{"formula": "tetragonal CaFeSn3", "sg": "I4mm", "case": "(100) surface, 4.7 Å thick film", "xc": "SCAN+rVV10", "remark": "doubtful", "vacuum work function [eV]": 4.15}
{"formula": "trigonal CrTiHfN3", "sg": "P3m1", "case": "(11-20) surface, 4.6 Å thick film", "xc": "HSE03", "remark": "not the ground state; doubtful: this k-mesh is coarse for a metal", "vacuum work function [eV]": 3.62}
{"formula": "NbCoNiAl", "sg": "F-43m", "case": "(110) surface, 8.3 Å film", "xc": "DFT-PBEsol", "vacuum work function [eV]": 4.38}
{"formula": "Hf4VGa3", "sg": "I4/mcm", "case": "(100) surface, 10.4 Å film", "xc": "DFT-PBEsol", "vacuum work function [eV]": 3.93}
{"formula": "hexagonal Ti2Si", "sg": "P6_3/mmc", "case": "(10-10) surface, 15.2 Å thick film", "xc": "DFT-PBEsol", "vacuum work function [eV]": 4.15}
{"formula": "tetragonal HfAsP", "sg": "P4/nmm", "case": "(100) surface, 10.7 Å thick film", "xc": "TASK", "vacuum work function [eV]": 4.11}
{"formula": "orthorhombic NaHg", "sg": "Cmcm", "case": "(001) surface, 10.3 Å thick film", "xc": "DFT-PBEsol", "vacuum work function [eV]": 2.78}
{"formula": "orthorhombic Cu2GeS2Se", "sg": "Imm2", "case": "(010) surface, 16.8 Å thick film", "xc": "DFT-PBEsol", "vacuum work function [eV]": 4.64}